Simulation summary

| Crystal | Method | Remark | Result | measured |
|---|---|---|---|---|
| film of NbPtSi on 4H-SiC(0001) | r2SCAN with HSE06 band edges | this method failed its lab check | n-type SBH 1.55 eV; p-type SBH 1.58 eV | - |
| monolayer antimonene on graphite | r2SCAN+rVV10 with HSE06 band edges | this method failed a lab check: a barrier's change between two contacts, against spectra | n-type SBH 1.197 eV; p-type SBH 0.272 eV | - |
| Fm-3m YSb(100) deposited on P-3m1 Hf2N2S(0001) | r2SCAN+rVV10 with HSE06 band edges | this method failed a lab check: a barrier's change between two metals on one substrate | n-type SBH 0.09 eV; p-type SBH 1.66 eV | - |
| film of Ti5Si3 on ZnTe(110) | r2SCAN with HSE06 band edges | this method failed a lab check: a barrier's change between two contacts on one III–V crystal; this method failed a lab check: a barrier's change between two nitrides or other such compounds on Si or Ge | n-type SBH 0.80 eV; p-type SBH 1.16 eV | - |
| Tl(0001)–rock salt-type MgO(001) interface | r2SCAN+rVV10 with HSE06 band edges | - | n-type SBH 3.21 eV | - |
| film of Mo2C on GaAs(100) | r2SCAN with HSE06 band edges | this method failed a lab check: a barrier's change between two contacts on one III–V crystal; this method failed a lab check: a barrier's change between two nitrides or other such compounds on Si or Ge | n-type SBH 0.67 eV; p-type SBH 0.56 eV | - |
| monolayer phosphorene on Cu(100) | r2SCAN+rVV10 with HSE06 band edges | this method failed a lab check: a barrier's change between two contacts, against spectra | n-type SBH 0.399 eV; p-type SBH 1.118 eV | - |
| film of Ti3SiC2 on 4H-SiC(000-1) | r2SCAN with HSE06 band edges | this method failed its lab check | n-type SBH 0.49 eV; p-type SBH 2.65 eV | Ti3SiC2 on SiC (4H): Schottky barrier for holes = 0.46 eV (1e+20 carriers per cm³, annealed ohmic contact, Al-implanted p-type (Al concentration given), thermionic field emission fit, contact resistivity vs temperature) |
| Fm-3m Cu(111) deposited on Fm-3m CeO2(111) | r2SCAN+rVV10 with HSE06 band edges | this method failed a lab check: a barrier's change between two metals on one substrate | n-type SBH 0.76 eV; p-type SBH 2.71 eV | - |
| Ag(111)/single-layer WSi2N4 contact | r2SCAN+rVV10 with HSE06 band edges | this method failed a lab check: a barrier's change between two contacts, against spectra | n-type SBH 0.591 eV; p-type SBH 2.103 eV | - |
| film of Li on Ge(110) | r2SCAN with HSE06 band edges | - | n-type SBH 0.26 eV; p-type SBH 0.39 eV | - |
| P4/mmm BaNb7O9(001) deposited on C2/m Ga2O3(100) | r2SCAN+rVV10 with HSE06 band edges | this method failed a lab check: a barrier's change between two metals on one substrate | n-type SBH 0.11 eV; p-type SBH 4.06 eV | - |
| Ru2Si on CdS(000-1) | r2SCAN with HSE06 band edges | this method failed a lab check: a barrier's change between two contacts on one III–V crystal; this method failed a lab check: a barrier's change between two nitrides or other such compounds on Si or Ge | n-type SBH 1.04 eV; p-type SBH 1.13 eV | - |
| Fm-3m LaSb(100) deposited on Pc Ag2ZnSiS4(010) | r2SCAN+rVV10 with HSE06 band edges | this method failed a lab check: a barrier's change between two metals on one substrate | n-type SBH 0.88 eV; p-type SBH 2.10 eV | - |
| Cmcm TiSi2(021) deposited on F-43m SiGe(110) | r2SCAN+rVV10 with HSE06 band edges | this method failed a lab check: a barrier's change between two metals on one substrate | n-type SBH 0.61 eV; p-type SBH 0.40 eV | - |
| VZn3 on α-Ga2O3(0001) | r2SCAN with HSE06 band edges | this method failed its lab check | n-type SBH 0.87 eV; p-type SBH 3.75 eV | - |